Calculated properties

According to DFT-HSE06, a Ge dangling bond (backed by three Ge) near the interface of HfO2 on Ge(001) (0.7 Å into the Ge from interface 2, the lower (001) face of Ge against HfO2, total charge 0, reaction: Ge-H + HF → Ge-F + H2) (remark: one path at one site in one model; an end point may not be fully relaxed; not checked against measurements) has a FS energy vs. lone neutral passivated center and HF(g) of -0.21 eV and a reaction energy for infinitely separated reactants and products of -0.32 eV.